Within HSE06, TaNbS4 (Pm, #6) is found to have a calculated band gap E_g of 0.61 eV.
Ca15GeSi16N32 (P1, #1) was studied in HSE06, where its calculated band gap E_g equals 3.80 eV.
SrCa2(OH)F5 (P3m1) was studied in HSE06, where its calculated band gap E_g equals 7.63 eV.
LiGdAg7Hg16Ga7S32 (P-42m) was studied in HSE06, where its calculated band gap E_g equals 1.27 eV.
Within HSE06, K9Sb3H5F (P4mm, #99) is found to have a calculated band gap E_g of 1.94 eV.
Mn2ScSbO6 (C2/c, #15) was studied in r2SCAN+U, where its calculated band gap E_g equals 2.08 eV.
Au2TlAl3 (R-3m, #166) was studied in r2SCAN, where its calculated band gap E_g equals 0.00 eV.
Within r2SCAN, Pr10H3(SeH)3Se12 (P63/m, #176) (remark: 4f levels left out) is found to have a calculated band gap E_g of 0.91 eV.
Zn5Ga3Al2As5S5 (Pmm2, #25) was studied in r2SCAN, where its calculated band gap E_g equals 1.29 eV.
Within PBEsol, Zr5CN4 (R-3m, #166) is found to have a calculated band gap E_g of 0.00 eV.
CaGeO3 perovskite (Pnma, #62) was studied in HSE06, where its calculated band gap E_g equals 3.89 eV.
Within HSE06, Ta6V13WS38 (P-3) is found to have a calculated band gap E_g of 0.00 eV.